Computed values

loss of one F atom from adsorbed SiFCH3 to the surface, forming SiCH3* and F*, on Si-terminated MoSi2(112) in the tetragonal phase / harmonic transition-state theory on optB88-vdW//rev-vdW-DF2 (remark: the same calculation in rev-vdW-DF2 missed its lab check on barriers; the surface itself rearranges; a lower minimum than the products' lies just after the saddle) / lg(k_rev/s⁻¹) at 300 °C, site-normalised, unit coverages 4.4
fluorinated monoclinic ZrO2(001), with 7.5 bridging F per nm², etch step *ZrF2 + HF(g) → *ZrF2-F + H (on 1 O) (HF splitting its H-F bond), 1.07 nm² supercell / r2SCAN+rVV10 (remark: not checked against measurements) / reaction energy from the separated reactants to the product -1.52 eV
gas-phase reaction CoCp(vtms)(CO) → CoCp(vtms) + CO, vtms: vinyltrimethylsilane / PBE0-D3(BJ) (remark: this method missed its lab check; the functionals disagree widely) / bond-breaking enthalpy at 298 K 100.2 kJ/mol / entropy change of the reaction at 298 K and 1 bar 179 J/(mol K)
the gas-phase dissociation GeH(vinyl)⁻ → GeH + C2H3⁻ / ωB97M-V//ωB97X-D3(BJ) (remark: not checked against measurements) / 0 K dissociation energy 3.37 eV
the gas-phase dissociative electron attachment e⁻ + GeBr3I → GeBr2I⁻ + Br / r2SCAN-D4//ωB97X-D3(BJ) (remark: not checked against measurements) / thermodynamic threshold (T = 0 K) -0.75 eV
hydrogen-terminated Si(001)-2×1 surface with SB steps in the rebonded configuration, reaction SiH4(g) + H* → SiH3* + H2(g) (exchange with a surface group; the molecule's Si atom gives one of its own H atoms to the leaving group, and takes the surface's) at a surface Si atom that is rebonded to a step, 4.73 nm² supercell / transition-state theory on RPBE//r2SCAN+rVV10 (remark: not checked against measurements) / decadic logarithm of the rate per available site in 1/s, from the gas phase over the barrier, at 1 Torr and 400 °C -13.0 / decadic logarithm of the rate per available site in 1/s, from the gas phase over the barrier, at 1 Torr and 600 °C -8.8 / decadic logarithm of the rate per available site in 1/s, from the gas phase over the barrier, at 1 Torr and 800 °C -6.1 / decadic logarithm of the rate per available site in 1/s, from the gas phase over the barrier, at 1 Torr and 1000 °C -4.2
bond cleavage in Mo(OH)* yielding MoO* and H* on the Mo/N-terminated (001) facet of β-phase Mo2N / rev-vdW-DF2 (remark: this method puts whole depositions too far uphill) / reaction energy with each species adsorbed separately -0.45 eV
a-SiO2 (4.1 OH/nm²), reaction [C4H9O3P]H* + HfCp(NMe2)3 → [C4H9O3P]Hf(C5H5)(NMe2)2* + HNMe2 (HfCp(NMe2)3 = (cyclopentadienyl)tris(dimethylamido)hafnium) at a full inhibitor layer of butylphosphonic acid (bound by BuPO3H2 + OH* → PC4H10O3* + H2O; 3.4 per nm²), less one molecule per cell,, in-plane cell area 1.45 nm², pressure of the gas 10 Pa / transition-state theory on rev-vdW-DF2//r2SCAN+rVV10 (remark: not checked against measurements; an upper limit; one patch of a glass that a learned potential made; the slab has a lower form; with estimated vibrations) / log10 of the net rate per site in s⁻¹ at 150 °C, ignoring competing reactions 4.1 / log10 of the net rate per site in s⁻¹ at 250 °C, ignoring competing reactions 4.1 / log10 of the net rate per site in s⁻¹ at 350 °C, ignoring competing reactions 4.0
a-In–Ga–Zn–O with cation ratio In:Ga:Zn = 10:1:1, O atom (bonded to 2 In and 1 Zn; 2.75 Å from the defect) at interstitial H (charge -1; as H on metal; nearest metals In at 1.8 Å, In at 2.1 Å, In at 2.9 Å, In at 2.9 Å and In at 3.2 Å) / LAK on r2SCAN geometries (remark: such values missed their lab check; a learned potential made the glass; usually not the lowest form at this charge) / ¹⁷O quadrupolar coupling constant C_Q 4.20 MHz
AlH3I/Cu(111) adsorption system / rev-vdW-DF2 (remark: a bond is so stretched that an adsorbate may be little more than its pieces; some starts fell apart, so it may be short-lived) / nearest surface Cu distance from adsorbate Al 2.42 Å / nearest surface Cu distance from adsorbate H 1.64 Å / nearest surface Cu distance from adsorbate I 2.83 Å / longest Al-H bond length in the adsorbate 1.76 Å / length of the Al–I bond in the adsorbed state 2.79 Å
OsSi (Pm-3m), randomly placed Si atoms on Os sites, 6.1 per 100 lattice sites, or 12% of the Os sites, atoms at rest, averaged over directions / LDA + Kubo-Greenwood on PBEsol geometries (remark: not checked against measurements; spin-orbit coupling, which is left out, would probably raise it; many defects may have changed form on relaxing) / ρ_res 61.5 μΩ-cm / residual resistivity per unit defect concentration 10 μΩ cm per % of sites
bare CoO(100), reaction Co* + WF6(g) → [1 W in Co's place, with 4 F adsorbed]* + CoF2(g) at a top Co atom (originally bonded to 5 O), 1.42 nm² cell / rev-vdW-DF2//r2SCAN+rVV10 (remark: not checked against measurements; its electronic state is in doubt; the new atom lies far from the old one's site) / ΔE_conv -0.23 eV
removal of one fluorine atom from an isolated SiHF molecule to leave SiH / ωB97M-V//ωB97X-D3(BJ) (remark: not checked against measurements) / bond dissociation energy (BDE) at 0 K 6.22 eV
a-In–Ga–Zn–O with cation ratio In:Ga:Zn = 3:1:2, O atom (bonded to 2 In and 1 Zn at 1.94 to 2.06 Å), quenched, defect-free, sample ID 1 / r²SCAN (remark: such values missed their lab check; a learned potential made the glass) / ¹⁷O quadrupolar coupling constant C_Q 4.73 MHz / EFG asymmetry parameter η 0.66
bare Ru(0001) slab, reaction Ru(chd)(CO)3 → Ru(chd)(CO)2* + CO* (Ru(chd)(CO)3 = tricarbonyl(1,3-cyclohexadiene)ruthenium) at a full inhibitor layer of butanethiol (bound by BuSH → C4H9S* + ½ H2; 5.7 per nm²), in-plane cell area 1.57 nm², pressure of the gas 10 Pa / transition-state theory on r2SCAN+rVV10 (remark: not checked against measurements; a spectator ligand has slipped on or left its metal; from a constrained structure, not a true saddle; the inhibitors move aside, over an unknown barrier; the top may be a constrained point on the way into the layer; with estimated vibrations) / log10(k_−1/s⁻¹) for the reverse step at 250 °C -8.2
amorphous GaZnO_x (Ga/Zn = 5/1), O atom (neighbours Ga at 1.80 Å (which has 4 O), Ga at 1.82 Å (5 O), Ga at 2.26 Å (5 O); 2.73 Å from the defect) at interstitial H (charge -1; as H on metal; nearest metals Ga at 1.7 Å, Ga at 2.0 Å, Ga at 2.2 Å, Ga at 2.7 Å and Ga at 2.9 Å) / LAK ΔSCF on r2SCAN geometries (remark: not checked against measurements; a learned potential made the glass; usually not the lowest form at this charge; without the cell's charged background, about 0.2 eV higher per unit of positive charge) / O 1s chemical shift in binding energy, referenced to the average of all O sites in the defect-free film -0.52 eV
an O vacancy near the interface of amorphous SiO2 on amorphous InGaZnO4 (model 2), 3.2 Å into the amorphous InGaZnO4 from interface 1, at a site bonded to 2 Ga + 1 Zn / TASK (remark: one site in one model; a nearby site is lower; a lower state of another sort isn't counted; not converged with the cell's size; a lower structure may be missing; the same calculation in HSE06 missed its lab check) / spacing of the (q/q−1) and (q+1/q) charge transition levels, U_eff = ε(q/q−1) − ε(q+1/q), at q = +1 -0.60 eV
manganese solute at the Σ3[1-10](111) symmetrical tilt grain boundary in body-centered cubic molybdenum, most stable site, solute coverage of 1 atom per 0.69 nm² / r²SCAN / nearest Mo neighbor distance of the Mn solute 2.39 Å / Bader partial charge of the Mn impurity atom -0.19 e / Hirshfeld magnetic moment of the Mn solute 2.17 Bohr magnetons / Voronoi volume V_V of solute Mn 14.4 Å^3
free pair of neutral yttrium and osmium atoms, lowest of the calculated electronic states / scalar-relativistic r2SCAN / energy of the next electron configuration found above the lowest at 1.8 Å separation 0.60 eV / energy of the next electron configuration found above the lowest at 2 Å separation 0.68 eV
a-Al2O3 (7.2 OH/nm²), Cl atom (bonded to In; Cl-In 2.36 Å) of intact adsorbed InCl3, adsorbed at an areal density of 0.90/nm² / HSE06 ΔSCF on r2SCAN+rVV10 geometries (remark: not checked against measurements; one small patch, and a learned potential made the glass; the surface is metastable, as it has a lower form; a bond of the surface opens) / Cl 2p3/2 XPS chemical shift referenced to the Cl atom bonded to In in the free InCl3 molecule -2.95 eV
α-gallium sesquioxide, Zr substitutional on Ga (Zr_Ga), charge state +1 / GGA-PBEsol / smallest eigenvalue of the on-site force-constant matrix of Zr 20.8 eV/Å² / intermediate principal value of the onsite force-constant tensor Φ_ii of the zirconium atom 26.6 eV/Å² / maximum principal value of the onsite force-constant tensor Φ_ii of the zirconium atom 26.6 eV/Å²
the gas-phase reaction MoCl5I → MoCl5 + I / r2SCAN-D4//PBE0-D3(BJ) / bond-breaking enthalpy at 298 K 35.1 kJ/mol
amorphous phase of InGaZnO4 (270 K/ps quench), O atom (bonded to 1 In and 2 Ga at 1.81 to 2.13 Å), quenched, defect-free, sample ID 4 / HSE06 on r2SCAN geometries (remark: such values missed their lab check; a learned potential made the glass) / ¹⁷O quadrupolar coupling constant C_Q 4.57 MHz
the gas-phase dissociation Mg(OH)(OMe)⁻ → Mg(OH)⁻ + OCH3 / ωB97M-V//ωB97X-D3(BJ) (remark: not checked against measurements) / 0 K dissociation energy 3.10 eV
an adatom of N on free-standing monolayer 2H-MoTe2 / r2SCAN+rVV10 (remark: the same atoms are lower as another defect; such values missed their lab check) / (2+/+) thermodynamic transition level above the valence band edge -0.38 eV / (2+/+) thermodynamic transition level below the conduction band edge 1.55 eV / defect level ε(+2/+1) with respect to the vacuum level -5.46 eV / (+/0) thermodynamic transition level above the valence band edge 0.30 eV / (+/0) thermodynamic transition level below the conduction band edge 0.87 eV / defect level ε(+1/0) with respect to the vacuum level -4.78 eV
reaction Ti(N(CH3)2)2Cl2(g) + 15/4 [AlH(CH3)2]2(g) → Al3Ti(s) + 2 Al(N(CH3)2)(CH3)2(g) + 2 Al(CH3)2Cl(g) + 1/2 AlH2(CH3)(g) + 13/2 CH4(g) / CCSD(T) with measured sublimation enthalpies and rev-vdW-DF2's formation energy of the solid / heat of reaction at 298 K (ΔH) -2.41 eV
the reaction CH3NH* → CH3N* + H* on Si-terminated tetragonal WSi2(112) / r2SCAN+rVV10//rev-vdW-DF2 (remark: not checked against measurements) / reaction energy with each species adsorbed separately -0.12 eV
carbon-bridged OSG (SiCOH) with bridging CH2:O = 1:3 (model Si32C16O48H32), reaction Si-O + H2O → Si-OH + H-O of one molecule with one Si-O bond, attack at the Si of one SiO3C1 unit, 1.63 Å bond picked for low saddle-point energy, leaving O shared by 2 Si with a bridging angle of 138° / r2SCAN+rVV10 (remark: this method missed its lab check on reaction energies; the glass is a bond-switching model) / reaction energy ΔE referenced to the isolated molecule and the bare glass, negative if favorable -0.27 eV
tin-doped Hf0.5Zr0.5O2 in the polar Pca2_1 phase, Sn on 18.8% of cation sites, mechanically free, single Hf13Zr13Sn6O64 SQS, monodomain, long axis as 1, polarization as 3, sign of P taken from the fluorite reference / r2SCAN+rVV10 (remark: not checked against measurements) / piezoelectric coefficient e33 -2.68 C/m² / piezoelectric coefficient e31 -3.85 C/m² / piezoelectric coefficient e32 -2.33 C/m² / piezoelectric coefficient e15 -0.59 C/m² / piezoelectric coefficient e24 0.33 C/m²
aqueous equilibrium [MoO2(OH)2(H2O)] + Cl⁻ + H⁺ ⇌ [MoO2Cl(OH)(H2O)2] / ωB97M-V/SMD//B3LYP-D4 with 12 explicit outer waters (remark: not checked against measurements, and ωB97M-V/SMD's mean absolute error on binding constants is 1.8 log units) / log K_eq at 25 °C 2.3 / standard-state reaction Gibbs free energy (25 °C) -13.3 kJ/mol
free pair of neutral strontium and niobium atoms, lowest-energy state found, zero impact parameter, as a function of c.m. collision energy / scalar-relativistic PBE0 (remark: not checked against measurements) / distance of closest approach at 1 eV 2.167 Å / distance of closest approach at 3 eV 1.975 Å / distance of closest approach at 10 eV 1.705 Å / distance of closest approach at 30 eV 1.453 Å / distance of closest approach at 100 eV 1.165 Å / distance of closest approach at 300 eV 0.909 Å
wurtzite aluminium nitride, Sn substitutional on Al (Sn_Al), N↑ − N↓ equivalent to 1 μB at q = 0 and 0 μB at q = -1 / r²SCAN (remark: one charge is never the lowest (negative U); such energies were too low in their lab check) / E_opt (vertical), electron photoionization to the conduction band from charge -1 2.32 eV / vertical emission energy for recombination of a valence band hole with the defect in charge state -1 2.59 eV